We ran transition-state theory on RPBE//r²SCAN+rVV10 on the reaction H(g) + Cl* → HCl(g) (abstraction by a radical) at a surface Si atom on otherwise H-covered 4H-SiC(0001) (H adsorbed on a neighbouring Si atom, 0.98 nm² slab cell) (remark: r2SCAN+rVV10 missed its lab check on barriers) and found that its log10 of the gas-surface reaction rate in s⁻¹ per free site at a reactant gas pressure of 1 Torr and 1100 °C is 4.1, its log10 of the gas-surface reaction rate in s⁻¹ per free site at a reactant gas pressure of 1 Torr and 1350 °C is 4.4 and its log10 of the gas-surface reaction rate in s⁻¹ per free site at a reactant gas pressure of 1 Torr and 1600 °C is 4.6. When a free-standing wire, 1.56 nm across and running along [001], of ZrSi2 (Cmcm, #63) (Zr14Si28 per period, 42 atoms in total) is calculated with PBEsol on rescaled r²SCAN geometries (remark: partly reconstructed from the ideal cut), the Fermi-level DOS per atom is 0.556 states/(eV atom). When a Ga atom (bonded to 5 O at 1.88 to 2.01 Å) in am-Ga2O3 (quenched, defect-free, sample ID 6) is calculated with HSE06 on r²SCAN geometries (remark: such values missed their lab check; a learned potential made the glass), the ⁷¹Ga QCC (C_Q) is 4.5 MHz. When a S–Mg defect pair (S_N–Mg_Ga) in wurtzite GaN (charge 0, atom: S with 3 Ga at 2.23 to 2.24 Å and 1 Mg at 2.36 Å, part of the defect) is calculated with r2SCAN meta-GGA, the net Bader charge on S in the ground state is -1.10 e. When Cu substituting for Al at the coincidence interface of RuAl(110) with Ta-terminated WC-type TaN(0001) (one solute atom per 1.51 nm², matched at 6:10 surface cells, rotated by 24.7°, TaN strained by 1.6% and -0.5%) is calculated with r2SCAN meta-GGA (remark: this method missed its lab check; an idealized interface, with no sites tried inside the TaN; the host has moments that may be an artifact; its electronic state is unsure; may not be fully relaxed; the conductor would break within itself first), the Rice-Wang change in cleavage work per impurity atom (negative when embrittling), impurity left on the TaN side of the cleaved interface is 1.27 eV and the change in ideal work of separation per unit area on solute segregation, solute remaining on the TaN surface is 0.13 J/m2. When CO2 adsorbed on O-precovered Rh(211) with 7.5 O atoms per nm² (1.07 nm² surface supercell) is calculated with rev-vdW-DF2, the d(O–C) in the adsorbate is 1.17 Å. When a surface Hf atom (bonded to 5 O and 2 F, and to F of the adsorbate; 1.4 Å below the adsorbate-free surface's top heavy atom) beside intact adsorbed BF3 on fluorinated monoclinic HfO2(001), with 7.6 bridging F per nm² (coverage 0.95 per nm²) is calculated with r²SCAN ΔSCF on r²SCAN+rVV10 geometries (remark: its lab check passed, but had no case like this; one of several forms of this termination; the surface is metastable, as it has a lower form; less sure for a transition metal in a compound), the Hf 4f7/2 CLS relative to the substrate component is 0.74 eV, the ΔBE_initial(Hf 4f7/2) vs. substrate peak is 0.47 eV and the final-state (screening) contribution to the Hf 4f7/2 binding energy shift from the substrate line is 0.27 eV. When (110) cleavage of CeO2 (Fm-3m, #225) (CaF2-type lattice, cut with a step, lateral cell 3.85 by 10.88 Å) is calculated with r²SCAN+rVV10 on r²SCAN geometries (remark: not checked against measurements; may depend on the slab's thickness), the relaxed cleavage energy (sum over both faces, most stable structure found in r2SCAN) is 2.66 J/m2. We ran r2SCAN meta-GGA on the 13 O atoms (those within 4 Å of the defect) at an O vacancy holding one H (charge -1; as H on metal; the missing O was bonded to 1 In, 1 Ga and 1 Zn; nearest metals Zn at 1.9 Å, Ga at 1.9 Å, In at 2.2 Å, Ga at 3.2 Å and In at 3.7 Å) in amorphous In-Ga-Zn oxide (In:Ga:Zn = 3:2:1) (remark: not checked against measurements; a learned potential made the glass; metals trap two of the electrons, and in HSE06 such forms are almost never as stable as charge +1; without the cell's charged background, about 0.2 eV higher per unit of positive charge) and found that its mean initial-state O 1s core-level shift (CLS) in binding energy vs. the same atoms without the defect is -0.12 eV. When an O atom (bonded to 2 In and 1 Ga; 2.67 Å from the defect) at an O vacancy holding one H (charge +1; as H on metal; the missing O was bonded to 2 Ga and 1 Zn; nearest metals Ga at 1.7 Å, Ga at 1.7 Å, Zn at 2.6 Å, Ga at 3.5 Å and Zn at 3.5 Å) in In-Ga-Zn oxide (amorphous, 2:3:1 metal atomic ratio) is calculated with HSE06 on r²SCAN geometries (remark: such values missed their lab check; a learned potential made the glass; includes a lasting rearrangement of the glass), the ¹⁷O quadrupole coupling C_Q (eQV_zz/h) is 2.68 MHz. We ran r2SCAN meta-GGA on an O vacancy with added N near the interface of amorphous HfO2 on amorphous SiO2 (0.8 Å into the amorphous SiO2 from interface 1) (remark: one site in one model; not checked against measurements) and found that its reaction energy for defect passivation using N2 molecules as source or sink of atoms, Fermi level at the middle of the amorphous HfO2 band gap (exothermic negative) is -1.62 eV and its passivation reaction energy at the midgap Fermi level of amorphous HfO2, NH3 consumed and 3/2 H2 formed (negative if exothermic) is -0.64 eV. We ran HSE06 on r²SCAN geometries on a Zn atom (bonded to 4 O; 2.33 Å from the defect) at interstitial H (charge +1; as a hydroxyl; nearest metals Ga at 2.3 Å, Zn at 2.3 Å, Zn at 2.7 Å, Ga at 2.8 Å and In at 3.0 Å) in a-InGaZnO4 at a low density of 5.53 g/cm³ (remark: such values missed their lab check; a learned potential made the glass) and found that its ⁶⁷Zn C_Q is 16.7 MHz.